Hg2BeTeSe2 [No. 36] was studied in MACE-MPA-0+D3(BJ) (machine-learned potential), where its K0 equals 56 GPa.
Within PET-MAD-S 1.6 (machine-learned potential), K2Ag4BiAs [Pmm2] is found to have a K0 of 21 GPa.
Within PET-OMat-S+D3(BJ) (machine-learned potential), GeBiSe3 [No. 148] is found to have a K0 of 29 GPa.
Within GGA-PBEsol, SnMn4Mg [No. 216] is found to have a K0 of 190 GPa.
TaSiC2 [No. 186] was studied in r²SCAN, where its K0 equals 209 GPa.
Within GGA-PBEsol, AuCa2Sr [No. 99] is found to have a K0 of 26 GPa.
Within PET-OMat-S (machine-learned potential), Mg2Ti3Ag [P4/mmm] (remark: doubtful: the cell is unstable against strain in DFT) is found to have a K0 of 77 GPa.
SnCdRhRu [No. 216] was studied in HISS, where its K0 equals 197 GPa.
Within HSE, ordered Mo0.75W0.25O3 [No. 1] is found to have a K0 of 47 GPa.
Within PET-OMAD-S (machine-learned potential), ZrIrP [F-43m] is found to have a K0 of 216 GPa.
Within PET-MAD-S 1.6 (machine-learned potential), GaInSr [No. 156] (remark: doubtful: it relaxed to a cell whose proportions differ from the given one's by over 8%) is found to have a K0 of 40 GPa.
GeIBr2 [No. 12] was studied in PET-OMat-S+D3(BJ) (machine-learned potential), where its K0 equals 7 GPa.